Simulation summary

According to r²SCAN with independent particles and r²SCAN's gap, where absorption reaches 1 per μm, BaZnSbH in P3m1, No. 156 (remark: by direct transitions alone, 0.27 eV above the indirect gap) has an absorption onset (α = 1 μm⁻¹) of 1.62 eV. At the r²SCAN+rVV10 with independent particles and HSE06's gap, where absorption reaches 1 per μm level, MgAl₂Te₄ in R3̄m, No. 166 (remark: 0.39 eV above the gap) shows an absorption onset (α = 1 μm⁻¹) of 1.82 eV. At the r²SCAN+rVV10 with independent particles and HSE06's gap, where absorption reaches 1 per μm level, CsCdSb in P6₃/mmc, No. 194 shows an absorption onset (α = 1 μm⁻¹) of 0.76 eV. According to r²SCAN with independent particles and HSE06's gap, where absorption reaches 1 per μm, Cs₃AsO₄ in I4̄2m, No. 121 (gap: HSE06, wavelength: 589, thickness: 500) (remark: by direct transitions alone, 0.95 eV above the indirect gap) has an absorption onset (α = 1 μm⁻¹) of 5.74 eV. According to r²SCAN+rVV10 with independent particles and HSE06's gap, where absorption reaches 1 per μm, Tl3NbTe4 in I-43m (gap: HSE06, wavelength: 589, thickness: 500) has an absorption onset (α = 1 μm⁻¹) of 1.85 eV. At the r²SCAN+rVV10 with independent particles and HSE06's gap, where absorption reaches 1 per μm level, AlSeF in P6̄m2, No. 187 shows an absorption onset (α = 1 μm⁻¹) of 4.44 eV. At the r²SCAN+rVV10 with independent particles and HSE06's gap, where absorption reaches 1 per μm level, Y₆Cu₃I₂₅ in Cm, No. 8 (gap: HSE06, wavelength: 589, thickness: 500) (remark: by direct transitions alone, 0.36 eV above the indirect gap) shows an absorption onset (α = 1 μm⁻¹) of 1.82 eV. According to r²SCAN+rVV10 with independent particles and HSE06's gap, where absorption reaches 1 per μm, double perovskite Cs2NaScCl6 in Fm-3m has an absorption onset (α = 1 μm⁻¹) of 5.66 eV.